Simulation summary

Ba4SO3 (P-43m)
functional: AM05
electron band mass: 0.41 m_e

TaAlB (Cmcm), (001) surface, 7.7 Å film
functional: r2SCAN meta-GGA
work function: 4.1 eV

RuPb$_{2}$ (I4/mcm, No. 140)
functional: HSE06 hybrid DFT
ΔH$_{f}$: 0.2 eV per atom

Ca$_{3}$PdIn$_{3}$Ge$_{2}$(10-10) slab (P-62m, No. 189), 12.6 Å thick
functional: r2SCAN meta-GGA
surface energy: 0.9 J/m²

Ta$_{2}$TiCr$_{3}$P$_{3}$ (Amm2, No. 38)
functional: HSE12s
volume: 13 Å3/atom

Ti$_{2}$Nb$_{3}$CN$_{4}$ (P-6m2, No. 187), neutral vacancy on the Nb sublattice (site 2 of 2), 40 atoms per supercell
functional: DFT (PBEsol)
density of states within about 0.4 eV of the Fermi energy: 0.458 states/eV per atom

Lu2TiSiO7 (Cm), N substituting for O (site 3 of 5), 1 in 21
functional: DD-RSH-CAM
remark: doubtful
calculated largest energy gap near the Fermi level: 4.132 eV

Y$_{2}$SnTe$_{4}$(0 0 1) slab (C2/m, No. 12), 13.5 Å thick
functional: r2SCAN meta-GGA
EA: 4.4 eV

manganese disulphide (P-3m1, No. 164), atomically thin sheet, 3L
functional: r²SCAN+rVV10
net magnetization: 1.0 Bohr magnetons per atom

In4GaAs4Sb (Imm2), neutral Ga-on-In antisite (site 1 of 4), 30-atom cell, from the pure elements
functional: SCAN+rVV10
remark: doubtful: it includes the strain energy of another functional's geometry
formation energy: 0.0 eV

WMo2Ge4Si2 (Fmm2), (010) surface, 12.1 Å film
functional: MACE-MPA-0 (machine-learned potential)
surface energy: 1.5 J/m²

Zr$_{5}$Co$_{2}$Ga (I4/mcm, No. 140), Al-for-Ga substitution, 1/4 substitution
functional: r2SCAN meta-GGA
lattice constant a: 7.199 angstrom
c-axis lattice parameter: 11.65 angstrom
mean dopant–neighbour distance over the 10 closest atoms: 2.994 angstrom
ΔV$_{atom}$/V$_{atom}$: 0.370 %

Ca$_{4}$In$_{2}$O (I4$_{1}$/amd, No. 141)
functional: SevenNet-0 (machine-learned potential)
remark: doubtful: it relaxed to a cell whose proportions differ from the given one's by over 8%
Voigt–Reuss–Hill shear modulus: 19.94 GPa
modulus of elasticity (Hill average): 51.65 GPa
elastic stiffness constant C$_{11}$: 75.63 GPa
elastic stiffness constant C$_{12}$: 39.31 GPa
elastic stiffness constant C$_{13}$: 27.48 GPa
elastic stiffness constant C$_{33}$: 50.59 GPa

MgAuAg3 (Cmcm)
functional: r²SCAN+SOC
remark: doubtful: it includes the strain energy of another functional's geometry
ΔH$_{f}$: -0.2 eV per atom

Zr$_{4}$C$_{3}$O (Cmmm, No. 65)
functional: BEEF-vdW
incompressibility: 215 GPa

BiSbSe$_{3}$ (Pmn2$_{1}$, No. 31), atomically thin sheet, 2L
functional: rVV10
calculated smallest direct gap: 0.843 eV